Simulation summary

V3CrB4 (Amm2), (001) surface by RPBE -> O adsorption energy (RPBE) -1.50 eV
Al9Ca2Ni4Si5 (#164) by DFT (r2SCAN) -> net magnetic moment μ 0.00 μ_B/atom
annealed Zn-doped Si (Zn content 10^15.1 cm⁻³, growth temperature 1100 °C, hydrogen pressure during growth 10^−2 bar, annealing temperature 675 °C) by VASP (PBEsol with hybrid band edges) -> base-10 logarithm of the hole concentration per cm³ 15.00, supersaturation of the dopant -0.447 eV
Cu2Se4SiSr (#40) by DFT (r2SCAN) -> r2SCAN electronic dielectric constant 7.01
Pb2Rh (#140), (110) surface, another cut by DFT (PBE) -> E_surf 0.48 J/m²
GeO2:Al,Si ([Al] = 10^19.8 cm⁻³, [Si] = 10^17.8 cm⁻³) grown at 950 °C with anion share 1 by our DFT code (r2SCAN) -> EF at 300 K 0.0182 eV, acceptor ionization energy EA 0.112 eV, log₁₀ of the concentration of compensating charges in cm⁻³ 13.1, log₁₀ of the solute saturation concentration in cm⁻³ 20.38, supersaturation of the dopant -0.185 eV
CeAsH (P63/mmc) by r2SCAN+rVV10 -> average volume per atom 17.1 Å^3/atom
CsCuS3Te (#198) by r2SCAN+rVV10 -> average volume per atom 31.1 Å^3/atom
Nb3Rh2Hg2 (I4/mmm) by r2SCAN+rVV10 -> crystal density 12.25 g/cm³, energy above the lowest-energy combination of other phases 99 meV/atom, energy of cohesion 4.96 eV per atom, N(EF) 0.74 per eV per atom
Ge13O28Pb (#65) by r2SCAN+rVV10 -> bulk modulus B 246 GPa
F12Pb2Sr3Tl2 (#8) by DFT (r2SCAN) -> crystal density 6.15 g/cm³, energy of cohesion 4.54 eV per atom
CePa4 (P4/nmm) by DFT (r2SCAN) -> crystal density 14.39 g/cm³, energy of cohesion 5.86 eV per atom, N(EF) 2.087 per eV per atom
MgCd3S3Te/Ga3InAs4 (cation first, ε = −1.5% in Ga3InAs4) by VASP (LAK) (remark: positive if it keeps its carrier in the second material) -> valence-band discontinuity ΔEV 1.43 eV, ΔEc -0.761 eV
CsCu2LaSb2 (#164) by DFT (r2SCAN) -> net magnetic moment μ 0.00 μ_B/atom
Sn in Al39Ga6In3N48 by our DFT code (r2SCAN, Freysoldt) -> depth of the (+/−) level 0.186 eV, correlation energy (U) -0.150 eV, E_opt 1.56 eV
550 °C-annealed GaP with a GaAs content of 24% and beryllium doping of 10^17.25 cm⁻³ (growth conditions: 800 °C, anion share 0.22, 10^−1 bar hydrogen) by VASP (PBEsol with hybrid band edges) (remark: in holes, at the solubility limit) -> common logarithm of the doping limit per cubic centimetre 19.04